Simulation summary

1. (101) surface of α-cristobalite SiO2 with a single-silanol density of 4.9 nm⁻², etch step (*O)2TiF2 + H2O(g) → (*O)TiF2(OH) + *OH (H2O breaking the Ti-O back bond; once the site has reacted with 1 HF; Ti in place of the reacting Si atom; the site also has a dative bond to *OH), 1.63 nm² cell: r²SCAN+rVV10 (remark: this method missed its lab check on barriers) activation barrier relative to the adsorbed reactants 0.94 eV, TS energy relative to isolated reactants 0.16 eV, activation energy of the reverse reaction 0.18 eV
2. otherwise H-terminated Si(001)-(2×1), reaction SiH2I2(g) → SiH2I* + I* (dissociative adsorption) at the two atoms of one dimer (bare Si and bare Si), 2.36 nm² cell: r²SCAN+rVV10 (remark: this method missed its lab check on barriers; no saddle was found; the barrier from the intact adsorbed state is unknown) activation barrier from the start of the path 0.00 eV